Simulation summary

crystal; symmetry; functional; result
monoclinic PuH2Br6; No. 15; r²SCAN+rVV10; "6d-projected electron count per Pu site in the occupied bands 2.3; 5f-projected electron count per Pu site in the occupied bands 4.9; occupied Pu 5f band centre relative to the VBM -1.30 eV; 1s-projected electron count per H site in the occupied bands 0.5; occupied H 1s band centre relative to the VBM -4.48 eV; 4p-projected electron count per Br site in the occupied bands 5.2"
tetragonal PtRhNiTa; No. 119; r2SCAN; "5d-projected electron count per Pt site in the occupied bands 8.8; occupied Pt 5d band center relative to the Fermi level -4.17 eV"
hexagonal Ga5NiY3; No. 189; r2SCAN; "4d-projected electron count per Y site in the occupied bands 2.1; occupied Y 4d band center relative to the Fermi level -2.37 eV; 3d-projected electron count per Ni site in the occupied bands 8.8; occupied Ni 3d band center relative to the Fermi level -2.11 eV; 4s-projected electron count per Ga site in the occupied bands 1.0; occupied Ga 4s band center relative to the Fermi level -6.80 eV"
Ir2Al2Si; P-3m1; r2SCAN; "5d-projected electron count per Ir site in the occupied bands 8.2; occupied Ir 5d band center relative to the Fermi level -3.45 eV; 3p-projected electron count per Al site in the occupied bands 2.1; occupied Al 3p band center relative to the Fermi level -4.07 eV; 3p-projected electron count per Si site in the occupied bands 2.6; occupied Si 3p band center relative to the Fermi level -4.92 eV"
C12H12Br2CuN2; C2/c; r²SCAN+rVV10; "2p-projected electron count per N site in the occupied bands 3.5; occupied N 2p band centre relative to the VBM -5.19 eV; 1s-projected electron count per H site in the occupied bands 0.7; occupied H 1s band centre relative to the VBM -5.93 eV; 3d-projected electron count per Cu site in the occupied bands 9.4; occupied Cu 3d band centre relative to the VBM -2.15 eV"
zinc blende CdS; No. 216; r2SCAN; "4d-projected electron count per Cd site in the occupied bands 10; occupied Cd 4d band centre relative to the VBM -7.54 eV; 3p-projected electron count per S site in the occupied bands 5.2; occupied S 3p band centre relative to the VBM -1.96 eV"
orthorhombic InAg3Ba3Te6; No. 36; r²SCAN+rVV10; "5p-projected electron count per In site in the occupied bands 1.8; 5s-projected electron count per Te site in the occupied bands 1.8; occupied Te 5s band centre relative to the VBM -10.66 eV; 5p-projected electron count per Te site in the occupied bands 5.0; occupied Te 5p band centre relative to the VBM -2.04 eV"
CaMg2In9; P4/mmm; r2SCAN; "5s-projected electron count per In site in the occupied bands 1.3; occupied In 5s band center relative to the Fermi level -5.02 eV; 5p-projected electron count per In site in the occupied bands 2.1; occupied In 5p band center relative to the Fermi level -3.24 eV"
Ta2NbIr; Fm-3m; r2SCAN; "5d-projected electron count per Ta site in the occupied bands 3.8; occupied Ta 5d band center relative to the Fermi level -2.98 eV; 4d-projected electron count per Nb site in the occupied bands 4.6; occupied Nb 4d band center relative to the Fermi level -2.24 eV; 5d-projected electron count per Ir site in the occupied bands 7.7; occupied Ir 5d band center relative to the Fermi level -4.19 eV"
orthorhombic AgHf2Sc; No. 51; r2SCAN; "3d-projected electron count per Sc site in the occupied bands 1.8; occupied Sc 3d band center relative to the Fermi level -1.50 eV; 5d-projected electron count per Hf site in the occupied bands 3.1; occupied Hf 5d band center relative to the Fermi level -1.68 eV; 4d-projected electron count per Ag site in the occupied bands 9.7; occupied Ag 4d band center relative to the Fermi level -5.31 eV"
AgCd2AlS4; I-42m; r2SCAN; "4d-projected electron count per Ag site in the occupied bands 9.9; occupied Ag 4d band centre relative to the VBM -2.51 eV; 4d-projected electron count per Cd site in the occupied bands 10; occupied Cd 4d band centre relative to the VBM -7.88 eV; 3p-projected electron count per Al site in the occupied bands 1.6; 3p-projected electron count per S site in the occupied bands 5.0"
SnGe3Te4; R3m; r²SCAN+rVV10; "5s-projected electron count per Te site in the occupied bands 1.8; occupied Te 5s band centre relative to the VBM -11.96 eV; 5p-projected electron count per Te site in the occupied bands 4.1; occupied Te 5p band centre relative to the VBM -3.57 eV"
monoclinic Sb4As3Se; No. 6; r²SCAN+rVV10; "5s-projected electron count per Sb site in the occupied bands 1.8; occupied Sb 5s band center relative to the Fermi level -9.37 eV; 5p-projected electron count per Sb site in the occupied bands 2.9; occupied Sb 5p band center relative to the Fermi level -3.99 eV; 4s-projected electron count per As site in the occupied bands 1.8; occupied As 4s band center relative to the Fermi level -11.31 eV"
monoclinic Mg2Ag2SeO6; No. 12; r2SCAN; "4d-projected electron count per Ag site in the occupied bands 9.8; occupied Ag 4d band centre relative to the VBM -2.75 eV; 4p-projected electron count per Se site in the occupied bands 1.4; occupied Se 4p band centre relative to the VBM -7.28 eV; 2p-projected electron count per O site in the occupied bands 5.1; occupied O 2p band centre relative to the VBM -3.63 eV"
rhombohedral GaAgPd2Sc4; No. 166; r2SCAN; "3d-projected electron count per Sc site in the occupied bands 1.8; occupied Sc 3d band center relative to the Fermi level -2.09 eV; 4d-projected electron count per Pd site in the occupied bands 9.3; occupied Pd 4d band center relative to the Fermi level -3.55 eV; 4d-projected electron count per Ag site in the occupied bands 9.7; occupied Ag 4d band center relative to the Fermi level -5.67 eV"
monoclinic Sn3Ta2Y4C3; No. 15; r2SCAN; "4d-projected electron count per Y site in the occupied bands 2.1; 5d-projected electron count per Ta site in the occupied bands 3.7; 5s-projected electron count per Sn site in the occupied bands 1.4; occupied Sn 5s band center relative to the Fermi level -7.55 eV; 5p-projected electron count per Sn site in the occupied bands 2.8; occupied Sn 5p band center relative to the Fermi level -2.76 eV"
orthorhombic Sn5Ru3La2; No. 72; r2SCAN; "5s-projected electron count per Sn site in the occupied bands 1.3; occupied Sn 5s band center relative to the Fermi level -7.72 eV; 5p-projected electron count per Sn site in the occupied bands 2.5; occupied Sn 5p band center relative to the Fermi level -3.03 eV"
InGa4Sb5; R3m; r²SCAN+rVV10; "5s-projected electron count per In site in the occupied bands 1.1; occupied In 5s band centre relative to the VBM -6.26 eV; 5p-projected electron count per In site in the occupied bands 1.9; 4s-projected electron count per Ga site in the occupied bands 1.2; occupied Ga 4s band centre relative to the VBM -7.12 eV; 4p-projected electron count per Ga site in the occupied bands 2.0"
Zr2Pt4AlSi3; P-4m2; r2SCAN; "3p-projected electron count per Si site in the occupied bands 3.0; occupied Si 3p band center relative to the Fermi level -4.45 eV"
tetragonal Ag4PtMg5; No. 123; r2SCAN; "5d-projected electron count per Pt site in the occupied bands 9.5; occupied Pt 5d band center relative to the Fermi level -3.23 eV; 4d-projected electron count per Ag site in the occupied bands 9.9; occupied Ag 4d band center relative to the Fermi level -5.37 eV"
tetragonal Ga5AgS8; No. 111; r2SCAN; "4d-projected electron count per Ag site in the occupied bands 9.8; occupied Ag 4d band centre relative to the VBM -2.87 eV; 4s-projected electron count per Ga site in the occupied bands 1.0; occupied Ga 4s band centre relative to the VBM -8.21 eV; 4p-projected electron count per Ga site in the occupied bands 1.7; 3p-projected electron count per S site in the occupied bands 4.6"
monoclinic Au3PdI8; No. 12; r²SCAN+rVV10; "4d-projected electron count per Pd site in the occupied bands 9.1; occupied Pd 4d band center relative to the Fermi level -2.64 eV; 5d-projected electron count per Au site in the occupied bands 9.6; occupied Au 5d band center relative to the Fermi level -4.03 eV; 5p-projected electron count per I site in the occupied bands 5.2; occupied I 5p band center relative to the Fermi level -3.01 eV"
cubic InRhCoZr; No. 216; r2SCAN; "5s-projected electron count per In site in the occupied bands 1.1; occupied In 5s band center relative to the Fermi level -6.64 eV; 5p-projected electron count per In site in the occupied bands 2.5; occupied In 5p band center relative to the Fermi level -3.09 eV"
monoclinic AgGe2BO6; No. 15; r2SCAN; "4d-projected electron count per Ag site in the occupied bands 9.9; occupied Ag 4d band centre relative to the VBM -1.31 eV; 4s-projected electron count per Ge site in the occupied bands 0.5; occupied Ge 4s band centre relative to the VBM -9.31 eV; 4p-projected electron count per Ge site in the occupied bands 1.0; occupied Ge 4p band centre relative to the VBM -5.82 eV"